Simulation summary

Within r²SCAN, W2Te3O15 (R-3c) is found to have a theoretical band gap of 2.62 eV. Zn$_{4}$HgTe$_{5}$ (I$\bar{4}$) was studied in HSE, where its theoretical band gap equals 1.78 eV.